| Formula | Space group | System | Functional | Result |
|---|---|---|---|---|
| zirconium molybdenum nitride (ZrMoN2) | P-6m2, hexagonal | (0001) in-plane biaxial strain of +1.5% | r²SCAN+rVV10 | density of states within about 0.2 eV of the Fermi level 0.222 states/eV per atom; mean Fermi velocity 2.271 10⁵ m/s |
| lanthanum niobium selenide (LaNbSe4) | P-4m2, tetragonal | under 4.5 GPa pressure | DFT (PBE) | density of states within about 0.2 eV of the Fermi level 0.325 states/eV per atom |
| In4C2Sn | R3m, rhombohedral | - | r²SCAN+rVV10 | density of states within about 0.2 eV of the Fermi level 0.278 states/eV per atom |
| intermetallic PdNi3 | Cmmm, orthorhombic | -3.6% equibiaxial strain in (100), other strain components zero | DFT (PBE) | density of states within about 0.2 eV of the Fermi level 1.480 states/eV per atom; spin polarisation near the Fermi level -75.74 %; largest spin moment on one atom 0.736 μB |